Simulation summary

Compound; System; Functional; Bond length P-Mn (at the defect) [Å]
α-gallium nitride; Mn substitutional on Ga paired with a P substitutional on N (MnGa–PN), q = 0, C3v; RPBE at r²SCAN's lattice; 2.194